Compound  Space group  Method  Magnetic moment per atom [μB per atom]
NpCuTe2  P21/c  GGA-PBEsol  1.00